DFT results

Within DFT-r2SCAN, an O atom (bonded to 3 Ga; to 3 Ga and 1 Zn without the defect; 3.55 Å from the defect) at an O vacancy holding one H (charge +1; as H on metal; the missing O was bonded to 1 In, 1 Ga and 2 Zn; nearest metals Zn at 1.9 Å, Zn at 1.9 Å, In at 2.2 Å, Ga at 2.5 Å and Ga at 3.6 Å) in amorphous In-Ga-Zn-O (In:Ga:Zn = 1:4:1) (remark: such values missed their lab check; a learned potential made the glass) is found to have a quadrupole coupling C_Q of ¹⁷O of 5.17 MHz and a field-gradient asymmetry η of 0.70.
The band of the N-H stretch of NH bonded to two Si (5 modes per cell) at the reacting site before the step N-H* + HfCl4 → N-HfCl3* + HCl on β-Si3N4(10-10) with NH2 and NH coverages of 4.5 and 4.5 nm⁻² (in-plane cell area of 1.3 nm²) was studied in DFT-PBEsol (remark: not checked against measurements; rough, from few k-points), where its infrared intensity (per cell, summed over both in-plane directions) equals 380 km/mol.
Within r2SCAN with half a core hole, an O atom (neighbours Ga at 1.83 Å (which has 4 O), Zn at 1.89 Å (5 O), In at 2.16 Å (5 O); 2.97 Å from the defect) at an O vacancy (charge 0; the missing O was bonded to 2 In and 1 Ga; nearest metals Ga at 1.5 Å, In at 2.4 Å, In at 2.5 Å, Zn at 2.9 Å and Ga at 2.9 Å) in amorphous In-Ga-Zn-O (In:Ga:Zn = 2:3:1) (1 eV smearing, energy calibration from the experimental ZnO peak position) (remark: not checked against measurements; a learned potential made the glass) is found to have a peak cross-section of the O K-edge absorption (1st of 3 peaks) of 1.11 Mb, a peak cross-section of the O K-edge absorption (2nd of 3 peaks) of 0.98 Mb and a peak cross-section of the O K-edge absorption (3rd of 3 peaks) of 0.75 Mb.
Within HSE06 on r2SCAN+rVV10 geometries, TiO2 (α-PbO2 prototype, 16 f.u.) with 2 In-for-Ti and 1 Mo-for-Ti substitutions (most stable configuration found, fully relaxed cell, P1 symmetry) (remark: not checked against measurements; the α-PbO2-type cell's phonons weren't tested) is found to have a calculated band gap of 3.73 eV.
Within DFT-r2SCAN, the Si_{Al}-V_{La} associate in rhombohedral perovskite lanthanum aluminium oxide (defect charge of -2) (remark: such values missed their lab check) is found to have an initial-state O 1s binding-energy shift from the perfect crystal (mean over 3 atoms 1.7 Å from the defect's centre) of -0.01 eV, an initial-state O 1s binding-energy shift from the perfect crystal (mean over 3 atoms 3.1 Å from the defect's centre, the lower in value of 2 sorts there) of -0.57 eV, an initial-state O 1s binding-energy shift from the perfect crystal (mean over 3 atoms 3.1 Å from the defect's centre, the higher in value of 2 sorts there) of 0.08 eV, an initial-state O 1s binding-energy shift from the perfect crystal (mean over 3 atoms 3.3 Å from the defect's centre) of -0.30 eV and an initial-state O 1s binding-energy shift from the perfect crystal (mean over 3 atoms 4.2 Å from the defect's centre) of -0.43 eV.
the reaction Rh(cod)(Cp)* → Rh(cyclo[CCHCHCHCH])(cod)* + H* on Rh(111) precovered with 7.6 CO per nm² (1.57 nm² cell, cod: 1,5-cyclooctadiene) was studied in harmonic transition-state theory on rev-vdW-DF2 (remark: this method missed its lab check on clean surfaces' barriers; may be too fast, as any rise to the separated fragments isn't counted), where its log10 of the forward rate constant in s⁻¹ (200 °C) equals 4.9, its log10 of the forward rate constant in s⁻¹ (300 °C) equals 6.4 and its log10 of the forward rate constant in s⁻¹ (400 °C) equals 7.5.
Within HSE06-D3(BJ)//r2SCAN+rVV10, the reaction In* + F* + Htfac(g) → In(tfac)* + HF(g) (tfac = trifluoroacetylacetonate) at a top In atom (originally bonded to 3 O and 3 F) on F-covered bixbyite In2O3(111) with 3.4 F atoms per nm² (surface area of 1.78 nm² per cell) (remark: not checked against measurements; a state may be metastable) is found to have a reaction energy of the ligand's uptake of -0.33 eV.
The point defect F_{i} in molybdenum mononitride in Pnma, #62 (fluorine in its most stable position, adjacent to 3 Mo and 4 N, with off-site displacement of host N) was studied in DFT-r2SCAN, where its Bader charge of F equals -0.73 e and its Bader volume of F equals 7.8 Å³.